{"formula": "PbSbAsO6", "sg": "P-31c", "case": "ε_biax = +1.2% in the (0001) plane", "xc": "DFT (PBEsol)", "mean electron effective mass [electron masses]": 0.37}
{"formula": "Cr4Pd2B", "sg": "Fd-3m", "xc": "DFT (PBE)", "volume [Å³ per atom]": 13}
{"formula": "Cd3SnS4", "sg": "Cmmm", "xc": "BLYP", "remark": "doubtful: it includes the strain energy of another functional's geometry", "formation energy [eV per atom]": -0.5}
{"formula": "Al3B5N8", "sg": "Pmm2", "case": "1 GPa", "xc": "LAK", "calculated smallest direct gap [eV]": 3.568}